Calculated properties

Q: What does hybrid DFT (HSE06) give for V_Ge^0 in a sheet of germanium diselenide (36-atom supercell)?
A: The computed widest gap near the Fermi level is 1.330 eV and the computed gap between filled and empty levels is 1.330 eV.